Computed values

the (01-12) Mn2AlCr3S8 surface [R-3m, No. 166] was studied in r2SCAN (remark: may be polar), where its specific surface energy equals 0.86 J m⁻².
The (100) surface of PbB4O7 [Pmn21] was studied in r²SCAN+rVV10, where its specific surface energy equals 1.17 J m⁻².
The (110) surface of ScHfSi2 [Amm2] was studied in r2SCAN, where its specific surface energy equals 1.51 J m⁻².
Within r2SCAN, the (131) surface of NbMoB [Cmcm] is found to have a specific surface energy of 3.21 J m⁻².
The (100) surface of Li2NiIn [F-43m] (no spin) was studied in r²SCAN+rVV10, where its specific surface energy equals 1.19 J m⁻².
the (01-12) Cu3Mn3Te8 surface [R-3m, No. 166] was studied in r2SCAN, where its specific surface energy equals 0.29 J m⁻².
Within r²SCAN+rVV10, the (10-1) LaY3S6 surface [P2_1/m, No. 11] is found to have a specific surface energy of 0.95 J m⁻².
The (101) surface of Al2SiTe [I-42d] was studied in r²SCAN+rVV10 (remark: may be polar), where its specific surface energy equals 0.94 J m⁻².